crystal; space group; case; method; remark; result
Al4 Ga1 N5; I4/m, no. 87; Hg-on-Ga substitution, 1 out of 4; DFT (r2SCAN); doubtful: the moment doesn't fit the electron count, so bands are partly filled on this k-mesh; "net spin moment of the cell 0.852 μB; largest spin moment on one atom 0.159 μB"
Cl5 Cs2 Nb1 O1; I4mm, no. 107; Se-on-Cl substitution (site 1 of 2), 1 out of 20; DFT (PBEsol); -; "net spin moment of the cell 1 μB; largest spin moment on one atom 0.557 μB"
trirutile nickel tantalate; -; Sb-on-Ta substitution, 1 out of 8; DFT (PBEsol); -; "net spin moment of the cell 8 μB; largest spin moment on one atom 1.569 μB"
BeP2; C2/c; Pb substituting for P (site 1 of 5), 1 in 16; AM05; doubtful; "net spin moment of the cell 0.110 μB; largest spin moment on one atom 0.034 μB"
CaCO3; P-1; neutral Ca vacancy, 30-atom cell; r2SCAN+D3(BJ); -; "net spin moment of the cell 2 μB; largest spin moment on one atom 0.246 μB"
Ba2 O9 V3; P2_1, no. 4; La-on-Ba substitution (10-fold site), 1 out of 4; AM05; -; "net spin moment of the cell 3 μB; largest spin moment on one atom 1.369 μB"
Mn1 P1 Pt5; P4/mmm, no. 123; Au-on-Pt substitution (11-fold site), 1 out of 20; DFT (PBEsol); doubtful; net spin moment of the cell 18.13 μB
Ca1 Cl2 H12 O6; P321, no. 150; neutral H self-interstitial, cell size N_atoms = 42; DFT (PBEsol); doubtful: the cell's symmetry or starting geometry may have kept it from a lower structure; "net spin moment of the cell 0.331 μB; largest spin moment on one atom 0.007 μB"
Cu2ZnSiS4; Pmn21; I substituting for S (site 1 of 3), 6.25% I; DFT (r2SCAN); -; "net spin moment of the cell 1 μB; largest spin moment on one atom 0.259 μB"
alpha-TeVO4; -; Ta-on-vanadium substitution, 1 out of 8; BEEF-vdW; -; "net spin moment of the cell 8.001 μB; largest spin moment on one atom 1.743 μB"
nickel oxide (NiO); R-3m, no. 166; Te-on-Ni substitution, 1 out of 14; DFT (PBEsol); -; "net spin moment of the cell 0.000 μB; largest spin moment on one atom 1.300 μB"
Al2 As7 In5; I-4m2, no. 119; Cd-on-In substitution (site 3 of 3), 1 out of 10; DFT (PBEsol); doubtful; "net spin moment of the cell 0.495 μB; largest spin moment on one atom 0.058 μB"
Pd1 Si1 Ti1; Pnma, no. 62; Mn-on-Ti substitution, dopant: Mn, 25%; MS0; doubtful: the moment doesn't fit the electron count, so bands are partly filled on this k-mesh; "net spin moment of the cell 3.552 μB; largest spin moment on one atom 3.825 μB"
CdZn6S7; C2; Sb substituting for Zn (site 3 of 3), 1 in 12; BEEF-vdW; doubtful; "net spin moment of the cell 0.499 μB; largest spin moment on one atom 0.140 μB"
Re2 S3 Te1; P-1, no. 2; I-on-S substitution (site 2 of 3), 1 out of 18; rVV10; -; "net spin moment of the cell 1 μB; largest spin moment on one atom 0.411 μB"
Cs2 F4 V1; I4/mmm, no. 139; O-on-F substitution (next to 1 V), 1 out of 20; DFT (r2SCAN); not the ground state; net spin moment of the cell 14 μB
LaScTl2Se4; P2/m; neutral La-on-Tl antisite (site 1 of 2), 32-atom cell; DFT (PBEsol); doubtful; "net spin moment of the cell 0.479 μB; largest spin moment on one atom 0.069 μB"
silicon diarsenide (SiAs2); -; neutral vacancy on the As sublattice (site 3 of 4) in a sheet, cell size N_atoms = 48; PBEsol+D3; doubtful; "net spin moment of the cell 0.000 μB; largest spin moment on one atom 0.000 μB"
iron phosphate (FePO4); C222_1, no. 20; Al-on-Fe substitution, 1 out of 4; PBEsol+SOC; not the ground state; "net spin moment of the cell 14.99 μB; largest spin moment on one atom 3.956 μB; largest orbital moment on one atom, in size 0.015 μB"
ZnAl2O4 spinel; Fd-3m; Ni substituting for Al, 1 in 16; PBEsol+SOC; -; "net spin moment of the cell 1 μB; largest spin moment on one atom 0.722 μB; largest orbital moment on one atom, in size 0.029 μB"
Ag1 Br4 Cl1 Pb2; C2/m, no. 12; Bi-on-Pb substitution, 1 out of 6; PBEsol+SOC; doubtful: the moment doesn't fit the electron count, so bands are partly filled on this k-mesh; "net spin moment of the cell 0.846 μB; largest spin moment on one atom 0.346 μB; largest orbital moment on one atom, in size 0.177 μB"
Cd1 Mg1 S1 Se1; P3m1, no. 156; As-on-S substitution (next to 3 Cd and 1 Mg), 1 out of 8; DFT (LDA); doubtful: the moment doesn't fit the electron count, so bands are partly filled on this k-mesh; "net spin moment of the cell 0.574 μB; largest spin moment on one atom 0.327 μB"
Br6 In1 Tl2 Y1; R3, no. 146; Pb-on-In substitution, 1 out of 4; r2SCAN+rVV10; -; "net spin moment of the cell 1 μB; largest spin moment on one atom 0.341 μB"
copper(I) tetracyanoborate (CuBC4N4); P-43m, no. 215; Ga-on-N substitution, 1 out of 16; rMS-RPBEl; -; "net spin moment of the cell 2 μB; largest spin moment on one atom 0.788 μB"